First-principles data

ZrSiO4 in I41/amd, Y on Zr's site, charge +1, spin 1, about C1 symmetry, nucleus: Zr with 8 O at 2.06 to 2.31 Å, 7.08 Å from the atom with the most spin | r²SCAN on HSE06 geometries (remark: the isotropic part is numerically unsure by about 3 MHz; the isotropic part lacks core polarization; in a test radical the isotropic part was over 25% off the all-electron value) | isotropic ⁹¹Zr hyperfine coupling a 4.34 MHz
monoclinic ZrO₂, Sr atom occupying a Zr lattice site neighboring a Si atom occupying a Zr lattice site, charge -1, spin 1/2, about C1 symmetry, nucleus: Zr with 7 O at 2.03 to 2.24 Å, 2.21 Å from the atom with the most spin | HSE (remark: this charge is never the stable one; the isotropic part is numerically unsure by about 3 MHz; the isotropic part lacks core polarization) | isotropic ⁹¹Zr hyperfine coupling a 7.53 MHz